When a free-standing (101) film of 6 cation layers cut from rutile (P42/mnm) GeO2 (2×1 cell, with 2 HF taken up on each face per 46 Å² cell) is calculated with one-shot HSE06 on r2SCAN+rVV10 orbitals and geometries (remark: not checked against measurements; sensitive to the arrangement of H), the change in ionization potential relative to the bare film (from the bulk VBM, averaged over both surfaces) is 0.39 eV.